Simulation summary

alpha-NaFeO2-type SrHfN₂ (R3̄m) | PBEsol (remark: without LO-TO splitting) | top zone-centre optical mode 604 cm^-1
MgZrRu₄ (F4̄3m) | PBEsol | wavenumber of the lowest-lying optical phonon at the Brillouin zone centre (negative if imaginary) 81.34 cm^-1
Fr2NaGaCl3F3 (Fmm2) | N12 | average electron effective mass 0.50 m0
ScNiF6 (R-3), at 6 GPa | PET-OMat-S (machine-learned potential) (remark: without LO-TO splitting) | top zone-centre optical mode 603 cm^-1
GdScO3 (Pnma), -1% uniaxial strain along [001] | BEEF-vdW | magnetic moment 1.40 μ_B/atom
ZnY₃N (Pmmm) | optPBE-vdW | E_form -0.81 eV/atom
InGaS2 (R3m) | LDA | E_form -0.64 eV/atom
Hf2Cr3Mn (R-3m) | SCAN | average DOS within approximately ±0.2 eV of the Fermi level 0.608 states/eV per atom
Mg₂NiAu (Fm3̄m) | optPBE-vdW | wavenumber of the lowest-lying optical phonon at the Brillouin zone centre (negative if imaginary) 92.32 cm^-1
Mg3ZnO4 (Cmmm), +2% biaxial strain in the (001) plane | PET-MAD-S 1.6 (machine-learned potential) | average volume per atom 9.7 Å^3/atom
TiSnO4 (I-4m2), +1.5% biaxial strain in the (001) plane | PBEsol | wavenumber of the lowest-lying optical phonon at the Brillouin zone centre (negative if imaginary) 38.12 cm^-1
InGaAlAs3 (Cc) | r²SCAN (remark: doubtful) | average high-frequency dielectric constant 10.50 | polarization-averaged long-wavelength refractive index 3.240
ordered Sc₀.₆₂₅Ga₀.₃₇₅N (Pmmm), at the lattice parameters of Sc₅In₃N₈ | AM05 | calculated band gap Eg 0.70 eV
GaAlBiSb (Cc), strained +1.5% in shear between [001] and [010] | r²SCAN | mean nearest-neighbour (NN) spacing 2.685 Å | minimum first-shell distance around Bi 2.732 Å | largest Bi–ligand distance in the first coordination shell 2.758 Å
ScYAlN₃ (P3̄m1), at the lattice parameters of ScInAlN₃ | LDA | average DOS within approximately ±0.4 eV of the Fermi level 0.029 states/eV per atom
TiV₂C₂ (Immm) | HSE06 | average volume per atom 10.8 Å^3/atom
Ag₂CdSiSe₄ (I4̄2m) | r²SCAN | average electron effective mass 0.12 m0
VWCuPt (Pmmm) | HSE06 (remark: without LO-TO splitting) | top zone-centre optical mode 242 cm^-1
CsRb₂As (Fm3̄m) | r²SCAN | wavenumber of the lowest-lying optical phonon at the Brillouin zone centre (negative if imaginary) 50.43 cm^-1
PtAg3 (Pm-3m), +2% uniaxial strain along [001] | r²SCAN | average volume per atom 16.7 Å^3/atom
hexagonal Mn3Ge (P63/mmc), -0.75% uniaxial strain along [0001] | PBEsol (remark: without LO-TO splitting) | top zone-centre optical mode 318 cm^-1
TiLiB (Cmcm) | HSE06 | calculated band gap Eg 0.00 eV
Fe₇CoN₂ (I4/mmm) | PET-OMat-S (machine-learned potential) | E_form -0.07 eV/atom
Sc₂RuPd (P4/mmm), at the lattice parameters of Sc₂RuNi | r2SCAN+SOC (remark: doubtful) | average Fermi velocity 5.287 10⁵ m/s